| compound | symmetry | functional | remark | net moment [μB per atom] |
|---|---|---|---|---|
| Pt2Si | P-62m | DFT-r2SCAN | - | 0.00 |
| Bi4MgS7 | Cm, No. 8 | r²SCAN+rVV10 | - | 0.00 |
| Ca5Cu2 | C2/c, No. 15 | DFT-r2SCAN | - | 0.00 |
| Na6Ag7 | R-3m, No. 166 | r²SCAN+rVV10 | - | 0.00 |
| Sc3P2Te | P63/mmc, No. 194 | DFT-r2SCAN | - | 0.00 |
| Nb2OsB2 | P4/mnc, No. 128 | DFT-r2SCAN | - | 0.00 |
| Cs2MgS2 | Ibam, No. 72 | DFT-HSE06 | - | 0.00 |
| KLi3Te2 | C2/m | DFT-r2SCAN | - | 0.00 |
| Ti4Cd3 | I4/mmm | DFT-r2SCAN | - | 0.00 |
| Sr4Ta6O19 | I23, No. 197 | r²SCAN+rVV10 | - | 0.00 |
| ordered Cd0.2Zn0.8Te | I-4m2, No. 119 | r²SCAN+rVV10 | - | 0.00 |
| NdHBr2 | P63/mmc, No. 194 | r²SCAN+rVV10 | 4f moments left out | 0.00 |
| 2H-CaGe2 | - | DFT-r2SCAN | - | 0.00 |
| YMgPd | P-62m, No. 189 | DFT-r2SCAN | - | 0.00 |
| ternary skutterudite Ge3Ir2Se3 | R-3, No. 148 | DFT-r2SCAN | - | 0.00 |
| Ti2Zn2Al | I4/mmm, No. 139 | DFT-r2SCAN | - | 0.00 |
| SrCa2Rh | Pnma, No. 62 | DFT-r2SCAN | - | 0.00 |
| Pt3S4 | R-3m | optB86b-vdW | - | 0.00 |
| InGaSeS2 | Cmc21, No. 36 | r²SCAN+rVV10 | - | 0.00 |
| ordered Cd0.5Zn0.5Te | I-42d, No. 122 | HSE06+D3 | - | 0.00 |
| trirutile Cr2WO6 | - | DFT-r2SCAN | - | 0.00 |
| Cd2BeO3 | Cmc21, No. 36 | DFT-HSE06 | - | 0.00 |
| Ba8In2Ga | C2/m, No. 12 | DFT-r2SCAN | - | 0.10 |
| Sc3S4 | Cmmm, No. 65 | DFT-r2SCAN | - | 0.00 |